{"formula": "PdAuCuSn2", "sg": "P3m1", "case": "(11-20) surface, 4.4 Å film", "xc": "DFT (r2SCAN)", "remark": "doubtful", "electronic density of states near the Fermi level (within about 0.2 eV) [states/eV per atom]": 0.357}
{"formula": "arsenic", "sg": "Cmce, No. 64", "xc": "LDA (VWN)", "electronic density of states near the Fermi level (within about 0.2 eV) [states/eV per atom]": 0.086}
{"formula": "cobalt metal", "case": "(0001)-oriented film, about 12 Å thick, with Rh for the outermost Co", "xc": "DFT (LDA)", "electronic density of states near the Fermi level (within about 0.2 eV) [states/eV per atom]": 1.234, "spin polarisation near the Fermi level [%]": -14.50, "maximum atom-resolved spin moment [Bohr magnetons]": 1.736}
{"formula": "CoPt₂Ni(110) surface", "sg": "Pmmm, No. 47", "case": "6.5 Å film", "xc": "DFT (r2SCAN)", "electronic density of states near the Fermi level (within about 0.2 eV) [states/eV per atom]": 0.825, "spin polarisation near the Fermi level [%]": -57.02, "maximum atom-resolved spin moment [Bohr magnetons]": 2.189}
{"formula": "gold", "case": "(110)-oriented film, about 9 Å thick, with Ag for the outermost Au", "xc": "DFT (LDA)", "electronic density of states near the Fermi level (within about 0.2 eV) [states/eV per atom]": 0.326}
{"formula": "Hf₂CN", "sg": "R-3m, No. 166", "xc": "DFT (LDA)", "electronic density of states near the Fermi level (within about 0.2 eV) [states/eV per atom]": 0.219, "mean Fermi velocity ⟨v_F⟩ [10⁵ m/s]": 9.244}
{"formula": "delta-tungsten mononitride(11-20) surface", "case": "8.6 Å film", "xc": "DFT (PBE)", "electronic density of states near the Fermi level (within about 0.2 eV) [states/eV per atom]": 0.517}
{"formula": "BaN2", "sg": "C2/c", "case": "(010) surface, 8.7 Å film", "xc": "DFT (r2SCAN)", "electronic density of states near the Fermi level (within about 0.2 eV) [states/eV per atom]": 0.545}
{"formula": "IrNiGeSi", "sg": "Pmc2₁, No. 26", "xc": "rev-vdW-DF2", "electronic density of states near the Fermi level (within about 0.2 eV) [states/eV per atom]": 0.322}
{"formula": "nickel diantimonide(010) surface", "sg": "Pnnm, No. 58", "case": "6.3 Å film", "xc": "DFT (LDA)", "electronic density of states near the Fermi level (within about 0.2 eV) [states/eV per atom]": 0.918}
{"formula": "LaAl₂Ge₂", "sg": "P-3m1, No. 164", "xc": "MS2", "electronic density of states near the Fermi level (within about 0.2 eV) [states/eV per atom]": 0.369}
{"formula": "FeCu4Al5", "sg": "P4/mmm", "case": "(101) surface, 8.6 Å film", "xc": "DFT (r2SCAN)", "remark": "doubtful", "electronic density of states near the Fermi level (within about 0.2 eV) [states/eV per atom]": 0.364}
{"formula": "elemental rhodium(111) surface", "sg": "Fm-3m, No. 225", "case": "10.9 Å film", "xc": "rev-vdW-DF2", "electronic density of states near the Fermi level (within about 0.2 eV) [states/eV per atom]": 1.589}
{"formula": "CdI2-type iron dichloride", "case": "2D sheet, 4 layers", "xc": "rev-vdW-DF2", "electronic density of states near the Fermi level (within about 0.2 eV) [states/eV per atom]": 0.804, "spin polarisation near the Fermi level [%]": -100, "maximum atom-resolved spin moment [Bohr magnetons]": 3.498}
{"formula": "TaPbPCl", "sg": "P3m1, No. 156", "xc": "DFT (LDA)", "electronic density of states near the Fermi level (within about 0.2 eV) [states/eV per atom]": 0.355}
{"formula": "PtCdSb₃", "sg": "I4mm, No. 107", "case": "2D sheet, 2 layers", "xc": "DFT (r2SCAN)", "electronic density of states near the Fermi level (within about 0.2 eV) [states/eV per atom]": 0.455}